Calculated properties

RPBE predicts that the (0001) In2 Pt3 surface in #166 has an adsorption energy of COOH by RPBE of -0.15 eV, an adsorption energy of HCOO by RPBE of -0.29 eV and an adsorption energy of COOH less that of HCOO by RPBE of 0.15 eV. VASP (PBEsol with hybrid band edges) gives GaS, doped with 10^17.7 cm⁻³ Cd, grown at 900 °C with anion share 1 and 10^−2 bar of hydrogen, annealed at 575 °C (remark: hydrogen from H2 or its compound with the anion, whichever gives it the lower chemical potential) a log10 of the holes per cm³ of 9.718, an acceptor level of 0.566 eV, a log10 of the solubility per cm³ of 17.38 and a supersaturation of 0.117 eV. DFT (r2SCAN) gives Ga2 Zr1 in #141 a density of 7.22 g/cm³, a cohesive energy of 4.40 eV/atom and a states at Fermi level of 0.33 per eV per atom. LDA against the same mixture predicts that Ba3 O1 Pd1 in #62 (compare: mixture) has an energy in LDA above the mixture of its competing phases of 17 meV per atom.